Im-3m Ta(110) on P63mc BeO(11-20)
functional: r²SCAN+rVV10 with HSE06 band edges
remark: this method failed a lab check: a barrier's change between two metals on one substrate
electron barrier: 4.53 eV
hole barrier: 5.06 eV

SnNb2C MAX phase, partner: Ru(0001)
functional: r²SCAN+rVV10
work of adhesion to Ru(0001) by r2SCAN+rVV10: 5.60 J/m²